DFT results

With LAK ΔSCF on r²SCAN geometries, we obtain for an In atom (with a share of the trapped electrons; neighbours O at 2.03, 2.17 and 2.18 Å; nearest metal In at 3.10 Å; 1.5 Å from the defect) at an O vacancy (charge 0; the missing O was bonded to 4 In; nearest metals In at 1.5 Å, In at 2.2 Å, In at 2.2 Å, In at 2.5 Å and In at 3.7 Å) in a-InGaO (In:Ga = 3:1) (remark: not checked against measurements; a learned potential made the glass) an In 3d XPS binding energy shift vs. the mean over In atoms in the defect-free film of 0.00 eV.

With HSE06 ΔSCF on r²SCAN geometries, we obtain for an In atom (neighbours O at 2.11, 2.12, 2.21 and 2.22 Å; H at 1.79 Å; nearest metal In at 3.24 Å; 1.79 Å from the defect) at an O vacancy holding two H (charge +2; as one H on metal and a hydroxyl; the missing O was bonded to 4 In; nearest metals In at 1.9 Å, In at 2.4 Å, In at 2.5 Å, In at 2.9 Å and Zn at 3.5 Å) in a-InZnO (In:Zn = 2:1) (remark: not checked against measurements; a learned potential made the glass; without the cell's charged background, about 0.2 eV higher per unit of positive charge) an In 3d XPS binding energy shift vs. the mean over In atoms in the defect-free film of 0.29 eV.

With HSE06 ΔSCF, we obtain for an In atom (bonded to 5 O at 2.08 to 2.26 Å; 2.7 Å from the defect's centre; 0.8 Å into the bixbyite In2O3 from the interface) at an O vacancy with added F (charge +1; 1.4 Å into the amorphous Al2O3 from the interface) in a stack of amorphous Al2O3 on bixbyite In2O3(001) (remark: atoms' shifts narrowly missed their lab check; one small model of the interface) a core-level In 3d binding-energy shift (relative to the mean line inside the bixbyite In2O3 without the defect) of 0.80 eV.

Calculations on an In atom (neighbours O at 2.15, 2.18, 2.20 and 2.33 Å; H at 1.74 Å; nearest metal Zn at 3.33 Å; 1.74 Å from the defect) at interstitial H (charge -1; as H on metal; nearest metals In at 1.7 Å, Zn at 2.2 Å, Ga at 3.0 Å, In at 3.1 Å and In at 3.5 Å) in amorphous In-Ga-Zn oxide (In:Ga:Zn = 10:1:1) with r²SCAN ΔSCF (remark: not checked against measurements; a learned potential made the glass; usually not the lowest form at this charge; includes a lasting rearrangement of the glass; without the cell's charged background, about 0.2 eV higher per unit of positive charge) yield an In 3d XPS binding energy shift vs. the mean over In atoms in the defect-free film of 0.33 eV.

With PBEsol ΔSCF on HSE06 geometries, we obtain for an In atom (bonded to 6 O at 2.12 to 2.23 Å; 3.8 Å from the defect's centre; 2.1 Å into the amorphous In2O3 from the interface) at an In vacancy with added 3 H (charge 0; 3.4 Å into the amorphous In2O3 from the interface) in a stack of amorphous HfO2 on amorphous In2O3 (remark: atoms' shifts narrowly missed their lab check; one small model of the interface; includes a wider rearrangement of the stack) an In 3d binding energy shift relative to the average inside the defect-free amorphous In2O3 of -0.22 eV, an indium 3d chemical shift excluding final-state screening, referred to the average photoemission line inside the amorphous In2O3 film without the defect of -0.28 eV and a final-state term in ΔE_B(In 3d), taking the interior mean of the defect-free amorphous In2O3 as zero of 0.06 eV.

Calculations on an In atom (bonded to 3 O at 2.08 to 2.16 Å and 1 N at 2.16 Å; bonded to the added N; 6.0 Å into the amorphous InGa3Zn2O8 from the other interface) at an O vacancy with added N (charge -1; 6.2 Å into the amorphous InGa3Zn2O8 from the interface) in a stack of a-HfO2-coated a-InGa3Zn2O8 with r²SCAN ΔSCF on HSE06 geometries (remark: atoms' shifts narrowly missed their lab check; one small model of the interface; includes a wider rearrangement of the stack) yield an In 3d binding energy shift relative to the average inside the defect-free amorphous InGa3Zn2O8 of -0.07 eV.

Calculations on an In atom (with a share of the trapped electrons; neighbours O at 2.22, 2.27, 2.29 and 2.58 Å; H at 2.02 Å; nearest metal Zn at 2.79 Å; 1.53 Å from the defect) at an O vacancy with one H 2.3 Å away (charge -1; as H on metal; the missing O was bonded to 1 In and 3 Zn; the metals nearest to the vacant site are In at 1.5 Å, Zn at 1.7 Å, Zn at 1.9 Å, Zn at 2.4 Å and Zn at 3.4 Å) in amorphous In-Zn oxide (In:Zn = 1:1) with LAK ΔSCF on r²SCAN geometries (remark: not checked against measurements; a learned potential made the glass; it may ionize in a larger cell; metals trap two of the electrons, and in HSE06 such forms are almost never as stable as charge +1; without the cell's charged background, about 0.2 eV higher per unit of positive charge) yield an In 3d XPS binding energy shift vs. the mean over In atoms in the defect-free film of -0.01 eV.

With r²SCAN ΔSCF, we obtain for an In atom (with a share of the trapped electrons; neighbours O at 2.11, 2.18, 2.22 and 2.32 Å; nearest metal In at 2.96 Å; 2.6 Å from the defect) at interstitial H (charge -1; as a hydroxyl; nearest metals Ga at 2.4 Å, In at 2.5 Å, In at 2.6 Å, Ga at 3.1 Å and In at 3.2 Å) in a-InGaO (In:Ga = 1:1) (remark: not checked against measurements; a learned potential made the glass; metals trap two of the electrons, and in HSE06 such forms are almost never as stable as charge +1; includes a lasting rearrangement of the glass; without the cell's charged background, about 0.2 eV higher per unit of positive charge) an In 3d XPS binding energy shift vs. the mean over In atoms in the defect-free film of -0.28 eV.

Calculations on P on In's site next to P on In's site in zinc-blende InP [F-43m] (charge +2, atom: In with 4 P at 2.53 to 2.65 Å, 4.1 Å from the defect) with PBEsol ΔSCF on r²SCAN geometries (remark: such values missed their lab check, which had only other elements; one k-point can split like atoms by about 0.3 eV) yield an In 3d core-level shift relative to the perfect crystal of 0.65 eV.

Calculations on an In atom (with a share of the trapped electrons; neighbours O at 2.17, 2.25, 2.30, 2.32 and 2.45 Å; nearest metal Zn at 2.79 Å; 3.53 Å from the defect) at interstitial H (charge -1; as a hydroxyl; nearest metals Zn at 2.4 Å, In at 2.6 Å, In at 2.6 Å, In at 2.7 Å and In at 2.9 Å) in a-InZnO (In:Zn = 5:1) with LAK ΔSCF on r²SCAN geometries (remark: not checked against measurements; a learned potential made the glass; metals trap two of the electrons, and in HSE06 such forms are almost never as stable as charge +1; includes a lasting rearrangement of the glass; without the cell's charged background, about 0.2 eV higher per unit of positive charge) yield an In 3d XPS binding energy shift vs. the mean over In atoms in the defect-free film of -0.18 eV.

With HSE06 ΔSCF on r²SCAN geometries, we obtain for an In atom (with a share of the trapped electrons; neighbours O at 2.14, 2.21, 2.22 and 2.36 Å; H at 1.96 Å; nearest metal Zn at 2.80 Å; 1.93 Å from the defect) at an O vacancy with one H 2.2 Å away (charge -1; as H on metal; the missing O was bonded to 2 In and 1 Ga; the metals nearest to the vacant site are In at 1.4 Å, In at 1.9 Å, Ga at 2.9 Å, Zn at 3.0 Å and Ga at 3.1 Å) in amorphous InGaZnO4 of low density (5.53 g/cm³) (remark: not checked against measurements; a learned potential made the glass; it may ionize in a larger cell; metals trap two of the electrons, and in HSE06 such forms are almost never as stable as charge +1; without the cell's charged background, about 0.2 eV higher per unit of positive charge) an In 3d XPS binding energy shift vs. the mean over In atoms in the defect-free film of -0.47 eV.

Calculations on an In atom (neighbours O at 2.08, 2.10, 2.13, 2.19, 2.35 and 2.36 Å; nearest metal Ga at 3.16 Å) in a-InGaO (In:Ga = 2:1) (defect-free, melt-quenched sample 4) with r²SCAN ΔSCF (remark: not checked against measurements; a learned potential made the glass) yield an In 3d XPS binding energy shift vs. the mean over In atoms in the defect-free film of -0.25 eV.

With r²SCAN ΔSCF, we obtain for an In atom (neighbours O at 2.08, 2.19, 2.19, 2.21, 2.27 and 2.47 Å; nearest metal Ga at 3.12 Å; 3.1 Å from the defect) at interstitial H (charge +1; as a hydroxyl; nearest metals Ga at 2.4 Å, In at 2.6 Å, In at 2.7 Å, In at 2.9 Å and Ga at 3.1 Å) in a-InGaO (In:Ga = 1:2) (remark: not checked against measurements; a learned potential made the glass; without the cell's charged background, about 0.2 eV higher per unit of positive charge) an In 3d XPS binding energy shift vs. the mean over In atoms in the defect-free film of 0.24 eV.

Calculations on the Be-vacancy pair (Be_Ga–V_As) in CuAu-type InGaAs2 (In and Ga in alternate (001) planes (the real alloy is mostly random), charge +2, atom: In with 3 As at 2.57 to 2.58 Å, 3.1 Å from the defect) with HSE06 ΔSCF on r²SCAN geometries (remark: such values missed their lab check, which had only other elements; one k-point can split like atoms by about 0.3 eV) yield an In 3d core-level shift relative to the perfect crystal of 1.05 eV.

With HSE06 ΔSCF on r²SCAN geometries, we obtain for an In atom (neighbours O at 2.11, 2.21, 2.22 and 2.23 Å; H at 1.80 Å; nearest metal In at 3.29 Å; 1.8 Å from the defect) at interstitial H (charge -1; as H on metal; nearest metals In at 1.8 Å, In at 3.1 Å, In at 3.4 Å, In at 3.5 Å and In at 3.5 Å) in amorphous In-Ga-Zn-O (In:Ga:Zn = 4:1:1) (remark: not checked against measurements; a learned potential made the glass; usually not the lowest form at this charge; without the cell's charged background, about 0.2 eV higher per unit of positive charge) an In 3d XPS binding energy shift vs. the mean over In atoms in the defect-free film of -0.31 eV.

With LAK ΔSCF on r²SCAN geometries, we obtain for an In atom (neighbours O at 2.14, 2.17, 2.20, 2.23, 2.23 and 2.26 Å; nearest metal Zn at 2.98 Å) in amorphous In-Ga-Zn oxide (In:Ga:Zn = 2:1:3) (defect-free, quenched sample 3) (remark: not checked against measurements; a learned potential made the glass) an In 3d XPS binding energy shift vs. the mean over In atoms in the defect-free film of -0.06 eV.

With HSE06 ΔSCF on r²SCAN geometries, we obtain for an In atom (with a share of the trapped electrons; neighbours O at 2.15, 2.25, 2.27, 2.42 and 2.46 Å; nearest metal Ga at 2.98 Å; 1.86 Å from the defect) at an O vacancy (charge 0; the missing O was bonded to 2 In and 1 Ga; nearest metals In at 1.7 Å, In at 1.9 Å, Ga at 2.6 Å, Ga at 3.1 Å and Ga at 3.4 Å) in amorphous In-Ga-Zn-O (In:Ga:Zn = 3:2:1) (remark: not checked against measurements; a learned potential made the glass) an In 3d XPS binding energy shift vs. the mean over In atoms in the defect-free film of -0.47 eV.

Calculations on an In atom (neighbours O at 2.12, 2.14, 2.18 and 2.20 Å; H at 1.84 Å; nearest metal Zn at 3.24 Å; 1.84 Å from the defect) at an O vacancy holding two H (charge 0; as two H on metals; the missing O was bonded to 3 In and 1 Zn; nearest metals Zn at 2.3 Å, In at 2.3 Å, In at 2.4 Å, In at 2.5 Å and In at 3.0 Å) in amorphous In-Ga-Zn-O (In:Ga:Zn = 1:3:6) with HSE06 ΔSCF on r²SCAN geometries (remark: not checked against measurements; a learned potential made the glass) yield an In 3d XPS binding energy shift vs. the mean over In atoms in the defect-free film of 0.42 eV.

With LAK ΔSCF on r²SCAN geometries, we obtain for an In atom (with a share of the trapped electrons; neighbours O at 2.19, 2.21, 2.24 and 2.36 Å; H at 2.32 Å; nearest metal In at 2.88 Å; 2.06 Å from the defect) at an O vacancy holding one H (charge -1; as H on metal; the missing O was bonded to 2 In and 1 Zn; nearest metals Zn at 1.9 Å, In at 2.1 Å, In at 2.2 Å, Zn at 2.6 Å and Zn at 2.9 Å) in a-InZnO (In:Zn = 1:3) (remark: not checked against measurements; a learned potential made the glass; it may ionize in a larger cell; metals trap two of the electrons, and in HSE06 such forms are almost never as stable as charge +1; without the cell's charged background, about 0.2 eV higher per unit of positive charge) an In 3d XPS binding energy shift vs. the mean over In atoms in the defect-free film of -0.32 eV.

With r²SCAN ΔSCF, we obtain for an In atom (with a share of the trapped electrons; neighbours O at 2.15, 2.21, 2.24, 2.28 and 2.40 Å; nearest metal In at 2.78 Å; 2.86 Å from the defect) at interstitial H (charge -1; as a hydroxyl; nearest metals Ga at 2.3 Å, Zn at 2.5 Å, In at 2.6 Å, In at 2.8 Å and Zn at 2.8 Å) in amorphous In-Ga-Zn-O (In:Ga:Zn = 3:1:2) (remark: not checked against measurements; a learned potential made the glass; it may ionize in a larger cell; metals trap two of the electrons, and in HSE06 such forms are almost never as stable as charge +1; without the cell's charged background, about 0.2 eV higher per unit of positive charge) an In 3d XPS binding energy shift vs. the mean over In atoms in the defect-free film of -0.54 eV.

Calculations on an In atom (with a share of the trapped electrons; neighbours O at 2.15, 2.17 and 2.23 Å; nearest metal In at 2.86 Å; 3.82 Å from the defect) at interstitial H (charge -1; as a hydroxyl; nearest metals Ga at 2.5 Å, Ga at 2.6 Å, Ga at 2.8 Å, Ga at 3.0 Å and Ga at 3.2 Å) in a-InGaO (In:Ga = 1:5) with LAK ΔSCF on r²SCAN geometries (remark: not checked against measurements; a learned potential made the glass; metals trap two of the electrons, and in HSE06 such forms are almost never as stable as charge +1; includes a lasting rearrangement of the glass; without the cell's charged background, about 0.2 eV higher per unit of positive charge) yield an In 3d XPS binding energy shift vs. the mean over In atoms in the defect-free film of -0.58 eV.

Calculations on an In atom (neighbours O at 2.06, 2.08 and 2.14 Å; H at 1.82 Å; nearest metal In at 3.33 Å; 1.82 Å from the defect) at an O vacancy holding two H (charge 0; as two H on metals; the missing O was bonded to 3 In; nearest metals In at 2.2 Å, In at 2.3 Å, In at 2.4 Å, In at 3.2 Å and In at 3.2 Å) in amorphous In2O3 with HSE06 ΔSCF on r²SCAN geometries (remark: not checked against measurements; a learned potential made the glass) yield an In 3d XPS binding energy shift vs. the mean over In atoms in the defect-free film of 0.22 eV.

With HSE06 ΔSCF on r²SCAN geometries, we obtain for an In atom (with a share of the trapped electrons; neighbours O at 2.12, 2.19, 2.21 and 2.49 Å; nearest metal In at 2.70 Å; 3.76 Å from the defect) at interstitial H (charge -1; as a hydroxyl; nearest metals Ga at 2.4 Å, Ga at 2.5 Å, In at 2.6 Å, Ga at 2.8 Å and In at 3.2 Å) in amorphous In-Ga-Zn-O (In:Ga:Zn = 2:3:1) (remark: not checked against measurements; a learned potential made the glass; the structure isn't a minimum in HSE06; metals trap two of the electrons, and in HSE06 such forms are almost never as stable as charge +1; without the cell's charged background, about 0.2 eV higher per unit of positive charge) an In 3d XPS binding energy shift vs. the mean over In atoms in the defect-free film of -0.24 eV.

With r²SCAN ΔSCF, we obtain for an In atom (neighbours O at 2.12, 2.17, 2.18 and 2.20 Å; H at 1.86 Å; nearest metal Zn at 3.17 Å; 1.86 Å from the defect) at an O vacancy with one H 2.0 Å away (charge -1; as H on metal; the missing O was bonded to 1 In, 1 Ga and 1 Zn; the metals nearest to the vacant site are Zn at 1.6 Å, Ga at 1.7 Å, In at 2.3 Å, Zn at 3.4 Å and In at 3.4 Å) in amorphous In-Ga-Zn-O (In:Ga:Zn = 5:1:6) (remark: not checked against measurements; a learned potential made the glass; it may ionize in a larger cell; metals trap two of the electrons, and in HSE06 such forms are almost never as stable as charge +1; without the cell's charged background, about 0.2 eV higher per unit of positive charge) an In 3d XPS binding energy shift vs. the mean over In atoms in the defect-free film of -0.04 eV.